Simulation summary

With RPBE, we obtain for Ga diffusion in fcc Cu along the Σ3 (111) symmetric tilt grain boundary with tilt axis [1-10] (remark: the same calculation in r2SCAN missed its lab check) an energy of Ga in the substitutional position above its ground-state configuration there of 0.00 eV and a relative energy of the substitutional Ga–vacancy pair on Cu sites, referenced to the most stable Ga state there of 0.89 eV.